Computed values

Q: What does r2SCAN-L give for the neutral Ga_{As} defect (site 3 of 3) in Ga6PAs5 (P-4m2) (24-atom supercell, elemental reference states) (remark: doubtful: it includes the strain energy of another functional's geometry)?
A: The formation energy E_f is 2.09 eV.

Q: What does PBEsol give for the neutral V_{Cr} defect in Hf2TiCrN4 (I-4m2) (32-atom supercell, elemental reference states)?
A: The formation energy E_f is -0.21 eV.

Q: What does PET-MAD-S 1.6 (machine-learned potential) give for the neutral V_{Mg} defect in MgAuCu2 (P4/mmm) (32-atom supercell, elemental reference states)?
A: The formation energy E_f is 1.68 eV.

Task: estimate the PET-OMAD-S (machine-learned potential) result for the neutral V_{Rh} defect (4-fold site) in La2Rh3GaSi4 (P-4m2) (30-atom supercell, elemental reference states).
Answer: formation energy E_f 1.36 eV